DFT results

We ran RPBE on F diffusion in bulk Ru (remark: the same calculation in r2SCAN missed its lab check) and found that its activation enthalpy of diffusion, including any defect formation enthalpy is 1.95 eV.
We ran PBEsol on diffusion of F along the fcc Rh Σ5 (210)[001] symmetric tilt GB (remark: the same calculation in r2SCAN missed its lab check) and found that its activation energy Q for diffusion parallel to [001], incl. any defect formation is 0.79 eV, its activation energy Q for diffusion parallel to [1-20], incl. any defect formation is 1.25 eV, its activation energy in the easiest direction minus the bulk value is -1.68 eV and its difference between grain-boundary and bulk activation energies plus segregation energy (lowest-barrier direction) is -3.07 eV.
When Al diffusion along the coincidence interface of Rh(111) with Al-terminated α-Al2O3(0001) (coincidence-site match of 3:1 surface cells, θ = 30°, Al2O3 strain -2.2%, -2.2%) is calculated with PBEsol (remark: the same calculation in r2SCAN missed its lab check; an idealized interface; the cell's two interfaces act on each other across the thin layer), the activation energy Q for diffusion parallel to [-101], incl. any defect formation is 2.05 eV, the activation energy Q for diffusion parallel to [1-21], incl. any defect formation is 2.05 eV, the activation energy in the easiest direction minus the bulk value is -1.76 eV and the difference between grain-boundary and bulk activation energies plus segregation energy (lowest-barrier direction) is -2.12 eV.
We ran r2SCAN on Pt diffusion in the fcc Ir matrix, away from grain boundaries (remark: this method missed its lab check) and found that its activation enthalpy of diffusion, including any defect formation enthalpy is 4.16 eV.
We ran PBEsol on Si self-diffusion along the Σ7 (321)[-111] symmetric tilt grain boundary in diamond-cubic Si (q = 0 e) (remark: not checked against measurements) and found that its activation energy Q for diffusion parallel to [-111], incl. any defect formation is 2.33 eV and its activation energy Q for diffusion parallel to [1-45], incl. any defect formation is 2.43 eV.
We ran PBEsol on Pt diffusion along the Ir(111)/Ti-terminated TiN(111) coincidence interface (coincidence-site match of 16:13 surface cells, θ = 13.9°, TiN strain 0.8%, 0.8%) (remark: the same calculation in r2SCAN missed its lab check; an idealized interface; metastable, as the host can rebuild around the defect) and found that its activation energy Q for diffusion parallel to [-101], incl. any defect formation is 3.88 eV, its activation energy Q for diffusion parallel to [1-21], incl. any defect formation is 3.88 eV, its activation energy in the easiest direction minus the bulk value is -0.66 eV and its difference between grain-boundary and bulk activation energies plus segregation energy (lowest-barrier direction) is -1.04 eV.
When P diffusion along the Rh(111)/N-terminated TiN(111) coincidence interface (coincidence-site match of 16:13 surface cells, θ = 13.9°, TiN strain -0.4%, -0.4%) is calculated with r2SCAN (remark: this method missed its lab check; an idealized interface), the activation energy Q for diffusion parallel to [-101], incl. any defect formation is 1.25 eV, the activation energy Q for diffusion parallel to [1-21], incl. any defect formation is 1.25 eV, the activation energy in the easiest direction minus the bulk value is -0.82 eV and the difference between grain-boundary and bulk activation energies plus segregation energy (lowest-barrier direction) is -1.84 eV.
We ran PBEsol on P migration along the fcc Cu Σ11 (113)[1-10] symmetric tilt GB (remark: the same calculation in r2SCAN missed its lab check) and found that its activation energy Q for diffusion parallel to [1-10], incl. any defect formation is 1.43 eV, its activation energy Q for diffusion parallel to [33-2], incl. any defect formation is 1.71 eV, its activation energy in the easiest direction minus the bulk value is -0.21 eV and its difference between grain-boundary and bulk activation energies plus segregation energy (lowest-barrier direction) is -0.44 eV.